Simulation summary

formula; space group; case; theory; energy of formation [eV per atom]; observed
intermetallic Zr₂Sn; #139; -; DFT (r2SCAN); -0.53; -
KCuZrS₃ (potassium copper zirconium sulfide); #63; -; r²SCAN+rVV10; -1.51; -
ZrNbO4; C2/m; -; DFT (r2SCAN); -3.16; -
Fe₃ZnB₂ (iron zinc boride); #12; -; DFT (r2SCAN); -0.17; -
Ba₃Sb₂O₈; #166; -; DFT (r2SCAN); -2.33; -
Mo3Si4; I4/mmm; -; DFT-PBEsol; -0.53; -
distorted perovskite HfCaS₃; -; -; r²SCAN+rVV10; -2.06; -
intermetallic Ta₂NbIr; #225; -; DFT (r2SCAN); -0.45; -
Ti₂AlB₂ (titanium aluminum boride); #187; -; DFT (r2SCAN); -0.83; -
TiK₂TeO₆; #146; -; hybrid DFT (HSE06); -1.97; -
intermetallic Co₃Pt; #221; -; DFT (r2SCAN); -0.08; -
LaZn3Ge; Cmcm; -; r²SCAN+rVV10; -0.54; -
Y₄C₂Cl; #166; -; rev-vdW-DF2; -0.88; -
Ti₃₂C₂₄N₈Cl; #8; NM calculation; DFT (r2SCAN); -1.16; -
Cu2ZnSnTeSe3; Cm; -; HSE06+D3; -0.42; -
YTiSi (yttrium titanium silicide); #129; -; r²SCAN+rVV10; -0.76; -
CaCrO₄ (calcium chromium oxide); #141; -; r²SCAN+rVV10; -2.56; formation enthalpy = -1379 kJ/mol (tetragonal)
Sc₅S₇ (scandium sulfide); #12; -; r²SCAN+rVV10; -2.19; -
intermetallic Ag₄Al₃; #71; -; DFT (r2SCAN); -0.04; -
Cu₂AgSbS₄; #121; -; DFT (r2SCAN); -0.26; -
CaAg₂Se₂ (calcium silver selenide); #164; -; r²SCANh; -1.04; -
Gd₃Te₄ (gadolinium telluride); #220; -; DFT (r2SCAN); -1.56; -
Ta₈ScY₇Sr₁₆O₄₈; #87; -; DFT (r2SCAN); -3.46; -
BeCdSn2As4; I-4; -; r²SCAN+rVV10; -0.20; -